First-principles data

[DD-r²SCAN] beta-Ga2O3 [C2/m], As on Ga's site, in its lowest form at each charge (remark: not checked against measurements): P_min (q = 0), lowest principal value of the elastic dipole tensor Pij (P > 0 for expansion) = 8.4 eV, second-largest principal component of the elastic dipole tensor for charge state 0 (positive if the defect expands the lattice) = 11.9 eV, P1 in the 0 charge state (elastic dipole principal values ordered P1 ≥ P2 ≥ P3, positive for dilatation of the crystal) = 14.0 eV
[PBEsol] hexagonal La2O3 [P-3m1], interstitial Zn, in the lowest form on its migration path (remark: not checked against measurements): P_min (q = 0), lowest principal value of the elastic dipole tensor Pij (P > 0 for expansion) = 5.4 eV, second-largest principal component of the elastic dipole tensor for charge state 0 (positive if the defect expands the lattice) = 11.3 eV, P1 in the 0 charge state (elastic dipole principal values ordered P1 ≥ P2 ≥ P3, positive for dilatation of the crystal) = 11.7 eV
[DD-r²SCAN] monoclinic HfO2 [P21/c], Rh on Hf's site, in its lowest form at each charge (remark: the spin is unsure; the supercell may bias an open shell's anisotropy; not checked against measurements): minimum eigenvalue of the elastic dipole tensor P(q = +1), electron chemical potential at the VBM (positive for a defect that expands the host) = -13.7 eV, middle of the three eigenvalues of the elastic dipole P, charge state q = +1, Fermi level pinned at the VBM, P > 0 for expansion = -3.1 eV, elastic dipole tensor, max. principal value (q = +1, EF at VBM, > 0 for expansion) = 5.8 eV
[r²SCAN] hexagonal gallium(III) nitride, V_{N}-Ge_{Ga}, lowest-energy configuration for each charge state (remark: not checked against measurements): minimum eigenvalue of the elastic dipole tensor P(q = +1), electron chemical potential at the VBM (positive for a defect that expands the host) = -3.5 eV, middle of the three eigenvalues of the elastic dipole P, charge state q = +1, Fermi level pinned at the VBM, P > 0 for expansion = -3.5 eV, elastic dipole tensor, max. principal value (q = +1, EF at VBM, > 0 for expansion) = 5.5 eV
[DD-r²SCAN] hafnon (hafnium orthosilicate), Sn_{Hf} center, lowest-energy configuration for each charge state (remark: the supercell may bias an open shell's anisotropy; not checked against measurements): minimum eigenvalue of the elastic dipole tensor P(q = +1), electron chemical potential at the VBM (positive for a defect that expands the host) = -3.5 eV, middle of the three eigenvalues of the elastic dipole P, charge state q = +1, Fermi level pinned at the VBM, P > 0 for expansion = -1.0 eV, elastic dipole tensor, max. principal value (q = +1, EF at VBM, > 0 for expansion) = 4.7 eV
[HSE06] 4H-silicon carbide, B_{C} center, lowest-energy configuration for each charge state (remark: not checked against measurements): P_min (q = 0), lowest principal value of the elastic dipole tensor Pij (P > 0 for expansion) = 0.8 eV, second-largest principal component of the elastic dipole tensor for charge state 0 (positive if the defect expands the lattice) = 9.9 eV, P1 in the 0 charge state (elastic dipole principal values ordered P1 ≥ P2 ≥ P3, positive for dilatation of the crystal) = 10.0 eV
[PBEsol] beta-silicon nitride, K_{i} center, in the lowest-lying minimum on its diffusion path (remark: not checked against measurements): minimum eigenvalue of the elastic dipole tensor P(q = +1), electron chemical potential at the VBM (positive for a defect that expands the host) = -2.2 eV, middle of the three eigenvalues of the elastic dipole P, charge state q = +1, Fermi level pinned at the VBM, P > 0 for expansion = 12.4 eV, elastic dipole tensor, max. principal value (q = +1, EF at VBM, > 0 for expansion) = 12.4 eV
[r²SCAN] diamond cubic silicon, N_{i}-C_{Si}, lowest-energy configuration for each charge state: minimum eigenvalue of the elastic dipole tensor P(q = -1), electron chemical potential at the VBM (positive for a defect that expands the host) = -15.2 eV, middle of the three eigenvalues of the elastic dipole P, charge state q = -1, Fermi level pinned at the VBM, P > 0 for expansion = -14.6 eV, elastic dipole tensor, max. principal value (q = -1, EF at VBM, > 0 for expansion) = 2.9 eV
[HSE06] sinoite (disilicon dinitride oxide), H_{i}-B_{Si}, lowest-energy configuration for each charge state (remark: not checked against measurements): P_min (q = 0), lowest principal value of the elastic dipole tensor Pij (P > 0 for expansion) = -7.3 eV, second-largest principal component of the elastic dipole tensor for charge state 0 (positive if the defect expands the lattice) = -4.2 eV, P1 in the 0 charge state (elastic dipole principal values ordered P1 ≥ P2 ≥ P3, positive for dilatation of the crystal) = 6.0 eV
[r²SCAN] zinc-blende ZnS, H_{i}-V_{Zn}, lowest-energy configuration for each charge state (remark: not checked against measurements): minimum eigenvalue of the elastic dipole tensor P(q = -1), electron chemical potential at the VBM (positive for a defect that expands the host) = -3.9 eV, middle of the three eigenvalues of the elastic dipole P, charge state q = -1, Fermi level pinned at the VBM, P > 0 for expansion = -1.8 eV, elastic dipole tensor, max. principal value (q = -1, EF at VBM, > 0 for expansion) = -1.8 eV
[RPBE] alpha-tungsten, V_{W}-Ge_{W}, in the lowest-lying minimum on its diffusion path (remark: the same calculation in PBEsol missed its lab check): P_min, lowest principal value of the elastic dipole tensor Pij (P > 0 for expansion) = -14.0 eV, intermediate principal elastic dipole component (sign convention: positive = expansive) = -10.7 eV, largest principal value of the elastic dipole tensor (positive for lattice expansion) = -10.7 eV
[DD-r²SCAN] wurtzite aluminum nitride [P63mc, No. 186], Mo_{Al} center, lowest-energy configuration for each charge state (remark: the spin is unsure; not checked against measurements): P_min (q = 0), lowest principal value of the elastic dipole tensor Pij (P > 0 for expansion) = 2.6 eV, second-largest principal component of the elastic dipole tensor for charge state 0 (positive if the defect expands the lattice) = 10.3 eV, P1 in the 0 charge state (elastic dipole principal values ordered P1 ≥ P2 ≥ P3, positive for dilatation of the crystal) = 12.3 eV
[DD-r²SCAN] HfZrO4 [Pc], F on O's site next to a vacancy of Zr, an ordered alloy, in its lowest form at each charge (remark: not checked against measurements): minimum eigenvalue of the elastic dipole tensor P(q = -3), electron chemical potential at the VBM (positive for a defect that expands the host) = 2.2 eV, middle of the three eigenvalues of the elastic dipole P, charge state q = -3, Fermi level pinned at the VBM, P > 0 for expansion = 12.4 eV, elastic dipole tensor, max. principal value (q = -3, EF at VBM, > 0 for expansion) = 15.2 eV
[HSE06] zinc-blende gallium(III) phosphide, H_{i}-V_{P}, lowest-energy configuration for each charge state (remark: not checked against measurements): P_min (q = 0), lowest principal value of the elastic dipole tensor Pij (P > 0 for expansion) = -12.8 eV, second-largest principal component of the elastic dipole tensor for charge state 0 (positive if the defect expands the lattice) = -9.6 eV, P1 in the 0 charge state (elastic dipole principal values ordered P1 ≥ P2 ≥ P3, positive for dilatation of the crystal) = 2.3 eV
[HSE06] m-zirconium dioxide, Cl_{O} center, lowest-energy configuration for each charge state (remark: not checked against measurements): minimum eigenvalue of the elastic dipole tensor P(q = +1), electron chemical potential at the VBM (positive for a defect that expands the host) = -1.9 eV, middle of the three eigenvalues of the elastic dipole P, charge state q = +1, Fermi level pinned at the VBM, P > 0 for expansion = 6.0 eV, elastic dipole tensor, max. principal value (q = +1, EF at VBM, > 0 for expansion) = 22.5 eV
[HSE06] rhombohedral LAO [R-3c, No. 167], Cu_{i} center, in the lowest-lying minimum on its diffusion path (remark: rough, as the host's stress is far from linear; a rival form or path lies close; not checked against measurements): minimum eigenvalue of the elastic dipole tensor P(q = +1), electron chemical potential at the VBM (positive for a defect that expands the host) = 13.2 eV, middle of the three eigenvalues of the elastic dipole P, charge state q = +1, Fermi level pinned at the VBM, P > 0 for expansion = 15.6 eV, elastic dipole tensor, max. principal value (q = +1, EF at VBM, > 0 for expansion) = 27.5 eV
[HSE06] IGZO (InGaZnO4) [P2/m, No. 10], Zn_{Ga}-W_{In}, cations ordered, energetically most favourable configuration at each charge (remark: the supercell may bias an open shell's anisotropy; not checked against measurements): P_min (q = 0), lowest principal value of the elastic dipole tensor Pij (P > 0 for expansion) = -0.7 eV, second-largest principal component of the elastic dipole tensor for charge state 0 (positive if the defect expands the lattice) = 0.6 eV, P1 in the 0 charge state (elastic dipole principal values ordered P1 ≥ P2 ≥ P3, positive for dilatation of the crystal) = 1.6 eV
[r²SCAN] rutile germania, V_{O}-N_{O}, in the lowest-lying minimum on its diffusion path (remark: a rival form or path lies close; not checked against measurements): minimum eigenvalue of the elastic dipole tensor P(q = +1), electron chemical potential at the VBM (positive for a defect that expands the host) = 0.5 eV, middle of the three eigenvalues of the elastic dipole P, charge state q = +1, Fermi level pinned at the VBM, P > 0 for expansion = 6.9 eV, elastic dipole tensor, max. principal value (q = +1, EF at VBM, > 0 for expansion) = 10.1 eV
[PBEsol] B31 nickel monosilicide, V_{Ni}-Sn_{Ni}, in the lowest-lying minimum on its diffusion path (remark: a rival form or path lies close; not checked against measurements): P_min, lowest principal value of the elastic dipole tensor Pij (P > 0 for expansion) = 7.2 eV, intermediate principal elastic dipole component (sign convention: positive = expansive) = 12.2 eV, largest principal value of the elastic dipole tensor (positive for lattice expansion) = 14.0 eV
[RPBE] fcc rhodium metal, V_{Rh}-Ag_{Rh}, in the lowest-lying minimum on its diffusion path (remark: the same calculation in PBEsol missed its lab check): P_min, lowest principal value of the elastic dipole tensor Pij (P > 0 for expansion) = -3.0 eV, intermediate principal elastic dipole component (sign convention: positive = expansive) = -1.4 eV, largest principal value of the elastic dipole tensor (positive for lattice expansion) = -0.6 eV
[r²SCAN] zinc-blende SiGe [F-43m], Cu on Si's site, an ordered alloy, in its lowest form at each charge (remark: the spin is unsure; not checked against measurements): P_min (q = 0), lowest principal value of the elastic dipole tensor Pij (P > 0 for expansion) = -3.4 eV, second-largest principal component of the elastic dipole tensor for charge state 0 (positive if the defect expands the lattice) = -0.4 eV, P1 in the 0 charge state (elastic dipole principal values ordered P1 ≥ P2 ≥ P3, positive for dilatation of the crystal) = 1.6 eV
[HSE06] alpha-quartz silicon dioxide, Tc_{Si} center, lowest-energy configuration for each charge state (remark: the spin is unsure; the supercell may bias an open shell's anisotropy; not checked against measurements): P_min (q = 0), lowest principal value of the elastic dipole tensor Pij (P > 0 for expansion) = 1.2 eV, second-largest principal component of the elastic dipole tensor for charge state 0 (positive if the defect expands the lattice) = 1.4 eV, P1 in the 0 charge state (elastic dipole principal values ordered P1 ≥ P2 ≥ P3, positive for dilatation of the crystal) = 5.4 eV
[r²SCAN] hcp ruthenium metal [P63/mmc, No. 194], Sb_{Ru} center (remark: the same calculation in PBEsol missed its lab check): P_min, lowest principal value of the elastic dipole tensor Pij (P > 0 for expansion) = 10.8 eV, intermediate principal elastic dipole component (sign convention: positive = expansive) = 10.8 eV, largest principal value of the elastic dipole tensor (positive for lattice expansion) = 16.0 eV
[PBEsol] rock-salt titanium mononitride [Fm-3m, No. 225], V_{Ti}-Au_{Ti}, in the lowest-lying minimum on its diffusion path (remark: not checked against measurements): P_min, lowest principal value of the elastic dipole tensor Pij (P > 0 for expansion) = 8.1 eV, intermediate principal elastic dipole component (sign convention: positive = expansive) = 13.0 eV, largest principal value of the elastic dipole tensor (positive for lattice expansion) = 21.1 eV
[HSE06] bixbyite In2O3 [Ia-3], Si on In's site next to interstitial H, in its lowest form at each charge (remark: not checked against measurements): minimum eigenvalue of the elastic dipole tensor P(q = +2), electron chemical potential at the VBM (positive for a defect that expands the host) = -7.9 eV, middle of the three eigenvalues of the elastic dipole P, charge state q = +2, Fermi level pinned at the VBM, P > 0 for expansion = -5.4 eV, elastic dipole tensor, max. principal value (q = +2, EF at VBM, > 0 for expansion) = -0.7 eV
[r²SCAN] rock-salt ZrN [Fm-3m], Ta on Zr's site next to a vacancy of Zr, in the lowest form on its migration path (remark: a rival form or path lies close; not checked against measurements): P_min, lowest principal value of the elastic dipole tensor Pij (P > 0 for expansion) = -10.6 eV, intermediate principal elastic dipole component (sign convention: positive = expansive) = -10.6 eV, largest principal value of the elastic dipole tensor (positive for lattice expansion) = -10.1 eV
[r²SCAN] θ-aluminum oxide [C2/m, No. 12], V_{O}-V_{O}, lowest-energy configuration for each charge state (remark: not checked against measurements): P_min (q = 0), lowest principal value of the elastic dipole tensor Pij (P > 0 for expansion) = -12.1 eV, second-largest principal component of the elastic dipole tensor for charge state 0 (positive if the defect expands the lattice) = -2.7 eV, P1 in the 0 charge state (elastic dipole principal values ordered P1 ≥ P2 ≥ P3, positive for dilatation of the crystal) = -1.2 eV
[r²SCAN] wurtzite ZnO [P63mc], N on O's site next to a vacancy of O, in its lowest form at each charge (remark: not checked against measurements): minimum eigenvalue of the elastic dipole tensor P(q = -1), electron chemical potential at the VBM (positive for a defect that expands the host) = -8.8 eV, middle of the three eigenvalues of the elastic dipole P, charge state q = -1, Fermi level pinned at the VBM, P > 0 for expansion = -8.3 eV, elastic dipole tensor, max. principal value (q = -1, EF at VBM, > 0 for expansion) = -6.7 eV
[DD-r²SCAN] copper(I) oxide (Cu2O) [Pn-3m, No. 224], Zn_{Cu} center, lowest-energy configuration for each charge state (remark: not checked against measurements): minimum eigenvalue of the elastic dipole tensor P(q = -1), electron chemical potential at the VBM (positive for a defect that expands the host) = 1.1 eV, middle of the three eigenvalues of the elastic dipole P, charge state q = -1, Fermi level pinned at the VBM, P > 0 for expansion = 1.7 eV, elastic dipole tensor, max. principal value (q = -1, EF at VBM, > 0 for expansion) = 3.5 eV
[r²SCAN] zinc-blende boron nitride, C_{i} center, in the lowest-lying minimum on its diffusion path (remark: not checked against measurements): minimum eigenvalue of the elastic dipole tensor P(q = +2), electron chemical potential at the VBM (positive for a defect that expands the host) = 14.2 eV, middle of the three eigenvalues of the elastic dipole P, charge state q = +2, Fermi level pinned at the VBM, P > 0 for expansion = 22.4 eV, elastic dipole tensor, max. principal value (q = +2, EF at VBM, > 0 for expansion) = 45.7 eV